Calculated properties

Formula, Symmetry, Functional, Formation energy per atom [eV per atom]
LuHfNbO6, Pc, DFT-r2SCAN, -3.51